DFT results

Calculations on Nb3WS6 (P6322) with DFT (r2SCAN) yield a states at Fermi level with spin-orbit coupling of 0.20 per eV per atom and a cohesive energy with spin-orbit coupling of 5.54 eV/atom.
Calculations on Hf<sub>3</sub>Zr<sub>3</sub>PtBi<sub>2</sub> (P-62m, no. 189) with DFT (r2SCAN) yield a states at Fermi level with spin-orbit coupling of 0.56 per eV per atom.
With DFT (r2SCAN), we obtain for Y<sub>4</sub>RhSb (P2<sub>1</sub>/m, no. 11) a states at Fermi level with spin-orbit coupling of 0.80 per eV per atom.
Calculations on Bi<sub>2</sub>MgAlO<sub>6</sub> (P2<sub>1</sub>/c, no. 14) with DFT (r2SCAN) yield a states at Fermi level with spin-orbit coupling of 0.41 per eV per atom.
With r2SCAN+rVV10, we obtain for La<sub>6</sub>Ge<sub>2</sub>Bi<sub>3</sub>Te (C2/m, no. 12) a states at Fermi level with spin-orbit coupling of 0.38 per eV per atom.
With DFT (r2SCAN), we obtain for ZrPd<sub>5</sub>Sb (P4/mmm, no. 123) a states at Fermi level with spin-orbit coupling of 0.29 per eV per atom.
With DFT (r2SCAN), we obtain for La<sub>2</sub>MgRh<sub>3</sub>Sb<sub>4</sub> (P-4m2, no. 115) a states at Fermi level with spin-orbit coupling of 0.38 per eV per atom.
With DFT (r2SCAN), we obtain for Ac<sub>2</sub>Pd<sub>2</sub>Au (Cmmm, no. 65) a states at Fermi level with spin-orbit coupling of 0.62 per eV per atom.